According to r2SCAN, La3AlS6 (Cmc21) has a magnetic moment per atom of 0.00 μB/atom. At the r²SCAN+rVV10 level, a (103)-oriented defect chalcopyrite cadmium indium telluride surface shows a surface energy σ of 0.51 J/m².